[rev-vdW-DF2] OH-terminated α-cristobalite SiO2(101) with 4.9 single Si-OH groups per nm², band of the antisymmetric Si-O stretch of O bonded to two Si (one mode per cell) at the reacting site before the step O-SiMe3* + HfCl4 → O-HfCl3* + SiMe3Cl (earlier: SiMe3(NMe2) binds at O-H and loses NMe2 as HNMe2), cell area 1.6 nm² (remark: not checked against measurements): IR intensity per cell from the dynamic dipole normal to the surface = 340 km/mol